formula  symmetry  method  result
MgNi2O4  I41/a  r2SCAN+U  field gradient Vzz (O) -6.01 ×10²¹ V/m²; field gradient's asymmetry (O) 0.73; quadrupole coupling size (O) 3.72 MHz; highest NQR line (O) 1.03 MHz
La3NiRh6Pt2  R-3m  r2SCAN  unscreened plasma energy of free electrons 3.09 eV; least unscreened plasma energy over polarisations 2.87 eV; lowest plasmon 10.30 eV; plasmonic quality −ε1/ε2 at 633 nm 0.28; sunlight absorbed by an opaque piece 36 %; daylight through a 10 nm film 19 %
Ca₂SnS₃  No. 164  r2SCAN shifted to the HSE06 gap  computed onset above band gap 0.42 eV; onset of direct absorption at 10 per μm 3.44 eV; direct absorption at 589 nm 0.00 per μm; efficiency of an ideal solar cell 0.5 μm thick by direct absorption 10.3 %
MnP4O11  P21/c  HSE06  computed least direct gap 5.31 eV
Cs3Bi2F9  P321  r2SCAN  r2SCAN gap without the coupling 5.06 eV
Nb₄InC₂O  No. 187  r2SCAN  interband ε2 (3 eV) 13; interband ε2 (5 eV) 11
BaAg₂SnSe₄  No. 40  r2SCAN+rVV10  nearest neighbours (Sn–Se) 2.52 Å; nearest neighbours (Ag–Se) 2.62 Å; nearest neighbours (Ba–Se) 3.33 Å
Cs3Te22  I4/m  r2SCAN+rVV10  states at the Fermi level 0.25 per eV per atom
SrLaMg₂  No. 123  r2SCAN  states at the Fermi level 0.79 per eV per atom
La4Pd2N  C2/m  r2SCAN  mean Bader charge (La) 1.22 e; mean Bader charge (Pd) -1.54 e; mean Bader charge (N) -1.80 e
RbB5O6(OH)4·2H2O  Aea2  r2SCAN+rVV10  mean Bader charge (Rb) 0.91 e; mean Bader charge (H) 0.64 e; mean Bader charge (B) 2.43 e; mean Bader charge (O) -1.52 e
Sr₃ScHf₂As₆  No. 12  r2SCAN+rVV10  field gradient Vzz (Sc) -0.53 ×10²¹ V/m²; field gradient's asymmetry (Sc) 0.03; quadrupole coupling size (Sc) 2.83 MHz; highest NQR line (Sc) 0.606 MHz; field gradient Vzz (Hf) -2.53 ×10²¹ V/m²; field gradient's asymmetry (Hf) 0.02